Compound, Space group, System, Theory, Volume [Å³ per atom]
InGa2Al2Sb5, I-4m2, -, r2SCAN meta-GGA, 30
trigonal BaSbAsO6, "P312, #149", at a pressure of 4 GPa, TM, 14